Simulation summary

Task: estimate the r2SCAN+D3(BJ) result for Hf2Sn3S9Se (space group Cm, #8).
Answer: volume 23.1 Å³/atom